[r²SCAN+rVV10] octafluorocyclobutane adsorbed on α-cristobalite SiO2(101) with 2.4 OSiMe3 and 2.4 OH per nm², 0.61 intact molecules per nm² (remark: distant slab atoms move, so it may depend on the cell's size; one of several forms of this termination): slab deformation energy = 0.22 eV, E(adsorbate in adsorbed geometry) − E(relaxed free adsorbate) = 0.01 eV, interaction energy between the distorted adsorbate and distorted surface = -0.58 eV, adsorption energy contribution from nonlocal vdW correlation = -0.49 eV
[r²SCAN+rVV10] NH3 adsorbed on bare Si(100), with buckled dimers (p(2×2)), coverage 0.85 per nm², intact: slab deformation energy = 0.20 eV, E(adsorbate in adsorbed geometry) − E(relaxed free adsorbate) = 0.01 eV, interaction energy between the distorted adsorbate and distorted surface = -1.85 eV, adsorption energy contribution from nonlocal vdW correlation = -0.12 eV, ZPE change on adsorption = 0.13 eV, highest-frequency harmonic mode of the adsorbate = 3493 1/cm
[r²SCAN+rVV10] tricarbonyl(2,3-dimethylbutadiene)ruthenium adsorbed on TiN(111), with a full layer of NH in the places of the next N, 1.08 intact molecules per nm² (remark: an idealized termination): slab deformation energy = 0.03 eV, E(adsorbate in adsorbed geometry) − E(relaxed free adsorbate) = 0.01 eV, interaction energy between the distorted adsorbate and distorted surface = -0.67 eV, adsorption energy contribution from nonlocal vdW correlation = -0.52 eV
[r²SCAN+rVV10] HfCl4(ads) on clean Cu(111), 1.14 intact molecules per nm²: slab deformation energy = 0.15 eV, E(adsorbate in adsorbed geometry) − E(relaxed free adsorbate) = 2.48 eV, interaction energy between the distorted adsorbate and distorted surface = -3.86 eV, adsorption energy contribution from nonlocal vdW correlation = -0.69 eV, ZPE change on adsorption = 0.00 eV, highest-frequency harmonic mode of the adsorbate = 359 1/cm
[r²SCAN+rVV10] Hf(NEtMe)4 adsorbed on amorphous Al2O3 with 7.2 F per nm², coverage 0.45 per nm², intact (remark: one small patch, and a learned potential made the glass; the surface is metastable, as it has a lower form; a bond of the surface opens): slab deformation energy = 2.84 eV, E(adsorbate in adsorbed geometry) − E(relaxed free adsorbate) = 1.94 eV, interaction energy between the distorted adsorbate and distorted surface = -7.57 eV, adsorption energy contribution from nonlocal vdW correlation = -0.89 eV
[r²SCAN+rVV10] AlEt3 adsorbed on fluorinated monoclinic HfO2(001), with 7.6 bridging F per nm², 0.95 intact molecules per nm² (remark: one of several forms of this termination; the surface is metastable, as it has a lower form): slab deformation energy = 0.58 eV, E(adsorbate in adsorbed geometry) − E(relaxed free adsorbate) = 0.98 eV, interaction energy between the distorted adsorbate and distorted surface = -3.62 eV, adsorption energy contribution from nonlocal vdW correlation = -0.66 eV
[r²SCAN+rVV10] CoCp(CO)2 adsorbed on β-Si3N4(0001) with 6.0 NH2 and 6.0 NH per nm², 0.67 intact molecules per nm²: slab deformation energy = 0.02 eV, E(adsorbate in adsorbed geometry) − E(relaxed free adsorbate) = 0.00 eV, interaction energy between the distorted adsorbate and distorted surface = -0.59 eV, adsorption energy contribution from nonlocal vdW correlation = -0.36 eV